CsCl-type IrGa [Pm-3m], Ga and Ir on each other's sites, charge: 0 by r2SCAN => energy to exchange two nearby atoms 2.38 eV
M-type TaLuO4 [No. 15], electron self-trapping by r2SCAN => trapping energy 0.64 eV, level below conduction band 1.61 eV, distortion energy 0.97 eV, hopping barrier 0.16 eV
rhombohedral MoAl5 intermetallic [No. 167], (10-11)-oriented surface, Al termination above Al, Al and Mo by r2SCAN => work function 4.24 eV
(001) Rh2O3(II)-type Al2O3 surface, a half layer of O termination above O and Al, from the bulk band edges by r2SCAN => electron affinity 1.89 eV; vs experimental value: Al2O3 (amorphous): electron affinity 3 eV
monoclinic Tl3BSe3 [No. 11], Se-on-B antisite, at the chemical potential limit most favorable to the defect by r2SCAN+rVV10 with HSE06 band edges => formation energy with Fermi level in mid gap 0.91 eV
Ca3(BO3)2 [R-3c] by r2SCAN => nearest neighbours (B–O) 1.38 Å, nearest neighbours (Ca–O) 2.34 Å
quartz (SiO2) [No. 154], complex of a Na interstitial and a Zr atom occupying a Si lattice site by HSE06 (remark: the host may rearrange around Zr_Si–Na_i(-1); the host may rearrange around Na_i(-1)) => binding energy (positive if they attract) (Zr_Si(0) + Na_i(-1) → Zr_Si–Na_i(-1)) 1.10 eV
(10-1) monoclinic Hf6C5N surface [No. 12], Hf6C5N termination above Hf6C5N by r2SCAN => surface energy 1.80 J/m²
BAs [F-43m], Ge migration by the interstitial mechanism, zinc-blende, charge +2 by HSE06 (remark: In r2SCAN a form with the displaced host atom further from the guest, or the host further rearranged, lies up to 0.7 eV below the lowest compact form) => migration barrier (in all three dimensions) 1.85 eV
orthorhombic Y3Au intermetallic [No. 62], (100)-oriented surface, 2 Y termination above Au by r2SCAN => outer atoms move out from slab middle (Y) -0.27 Å
triclinic K3Ge(OH)S3·H2O [No. 2], electron self-trapping by r2SCAN => trapping energy 0.70 eV, level below conduction band 2.33 eV, distortion energy 1.63 eV
BixSc1−xFeO3 (x = 0.75) [No. 161], random substitutional alloy by r2SCAN+U => formation energy -1.82 eV per atom
monoclinic barium indium nitride (Ba19In9N9) [No. 12], (001)-oriented surface, 2 Ba termination above BaIn and, on the other side, BaN2 termination above In by r2SCAN+rVV10 => mean surface energy 0.70 J/m², mean tensile surface stress averaged over directions -0.2 N/m
monoclinic La2SiO5 [No. 15] by r2SCAN with HSE06 band edges (remark: only lower bounds) => p type limit above valence band 1.16 eV, n type limit below conduction band 0.74 eV
CdSc2Se4 [Fd-3m], Cd on Se's site, in the growth that favours it most by r2SCAN+rVV10 with HSE06 band edges => formation energy with Fermi level at valence band top (charge +2) -0.19 eV, formation energy with Fermi level at valence band top (charge +1) 1.11 eV, formation energy with Fermi level at valence band top (charge 0) 2.45 eV
orthorhombic barium yttrium gallium telluride (Ba2YGaTe5) [No. 36], F atom occupying a Te lattice site, crystallographic site 4a located at 0, 0.35, 0.68 by r2SCAN+rVV10 with HSE06 band edges => transition level above valence band (+1/0) 1.06 eV, transition level below conduction band (+1/0) 0.02 eV
(010) monoclinic Fe2Cu2Ge4O13 surface [No. 11], a half layer of Cu termination above Fe, 4 O, Ge4O5, 4 O, Fe, 2 Cu and Fe, from the bulk band edges by r2SCAN+U => ionization energy 7.38 eV
baddeleyite (ZrO2), complex of a Sc atom occupying a Zr lattice site and a Ga atom occupying a Zr lattice site by r2SCAN (remark: the host may rearrange around Ga_Zr–Sc_Zr(0)) => metastable transition level above valence band (0/-1) 1.01 eV
diamond-cubic Si, diffusion of interstitial N, 1- charge state by HSE06 => migration barrier (in all three dimensions) 0.48 eV
LiNbO3-type TiMgO3, O monovacancy, at the chemical potential limit most favorable to the defect by r2SCAN with HSE06 band edges (remark: further charges may be stable) => formation energy with Fermi level in mid gap -0.34 eV
Ag2RhF5 [Cmcm], (001) surface, ending in AgF2 over RhF, from the bulk band edges by r2SCAN => ionization energy 6.53 eV
Rh2O3(II)-type In2O3, Zn atom occupying an In lattice site, at the chemical potential limit most favorable to the defect by r2SCAN with HSE06 band edges => formation energy with Fermi level in mid gap 1.96 eV
monoclinic rubidium terbium scandium telluride (Rb2TbScTe4) [No. 10], H interstitial, at the chemical potential limit most favorable to the defect by r2SCAN+rVV10 with HSE06 band edges (remark: further charges may be stable) => formation energy with Fermi level at valence band top (charge +1) 1.15 eV, formation energy with Fermi level at valence band top (charge -1) 2.69 eV
MgHg2CdTe4 [I-42m], (102) surface, ending in MgHg2CdTe4 over MgHg2CdTe4, from the bulk band edges by HSE06 => ionization energy 5.64 eV
(001) orthorhombic NiSeO4 surface [No. 63], a half layer of Ni termination above O by r2SCAN+U => outer atoms move out from slab middle (Ni) -0.40 Å
monoclinic ScVO8Se2 [No. 14], native O interstitial, at the chemical potential limit most favorable to the defect by r2SCAN with HSE06 band edges (remark: further charges may be stable) => formation energy with Fermi level at valence band top (charge 0) 1.45 eV, formation energy with Fermi level at valence band top (charge -2) 7.17 eV
monoclinic Bi6HfO16P2 [No. 5], O monovacancy, 2b position, fractional coordinates 0, 0.76, 0.5 by r2SCAN with HSE06 band edges (remark: further charges may be stable) => transition level above valence band (+2/0) 2.76 eV, transition level below conduction band (+2/0) 1.36 eV
Y3CuO6 [P-1], Cl on O's site, site 2i at 0.15 0.29 0.39 by r2SCAN with HSE06 band edges => zero phonon line (hole capture at charge 0) 1.35 eV, relaxation energy (hole capture at charge 0) 0.61 eV, mean phonon energy (hole capture at charge 0) 55 meV, lower bound on the Huang Rhys factor (hole capture at charge 0) 11.1, classical barrier to nonradiative capture (hole capture at charge 0) 0.23 eV, emission peak if radiative (hole capture at charge 0) 0.75 eV
4H-SiC [P63mc], interstitial C next to interstitial F by r2SCAN => transition level above valence band (-1/-2) 2.31 eV, transition level above valence band (-2/-3) 2.70 eV
orthorhombic titanium germanide (TiGe2) [No. 63], (131)-oriented surface, TiGe termination above 2 Ge by r2SCAN => tensile surface stress averaged over directions 2.9 N/m
rutile GeO2 [P42/mnm], interstitial H, in the growth that favours it most by r2SCAN with HSE06 band edges => formation energy with Fermi level at valence band top (charge +1) -1.40 eV, formation energy with Fermi level at valence band top (charge 0) 2.31 eV
trigonal nickel gallium sulfide (NiGa2S4) [No. 164], (0001)-oriented surface, S termination above Ga, from the bulk band edges by r2SCAN+rVV10 => electron affinity 3.72 eV